Computed values

At the PBEsol level, AuCoSn₂ (Pmma) shows an average volume per atom of 19.2 Å³/atom.